Simulation summary

We ran DFT-r2SCAN on the yttrium tin carbide Y3SnC in Pm-3m (structure optimized with r2SCAN) and found that its product ρλ of resistivity and mean free path (constant mean free path) is 22.6 ×10⁻¹⁶ Ω m².